DFT results

1. Si [Fd-3m], interstitial Au at the Lomer edge dislocation, Burgers vector 1/2⟨110⟩, line along ⟨110⟩, glide plane (001), core structure: 5/7 ring, one defect per 15.4 Å of line: r2SCAN meta-GGA (remark: the crystal between the cell's cores is strongly sheared) shortest interatomic distance to Au at the core in charge state 0 2.51 Å, Löwdin atomic charge of Au at the dislocation core (defect charge state 0) 0.63 e, Hirshfeld moment on the Au atom at the dislocation core (q = 0) 0.07 Bohr magnetons, distance from the dislocation core center to the most stable site, q = 0 2.5 Å, Voronoi excess volume, before segregation, of its most favourable core site at charge 0 12.8 %
2. extra Au atom in OSG (SiCOH) with a methyl group on every Si, for q = +2, averaged over cells with only the lowest-energy site of each counted: r2SCAN meta-GGA (remark: this method missed its lab check; the glass is a bond-switching model) NN distance around Au 2.03 Å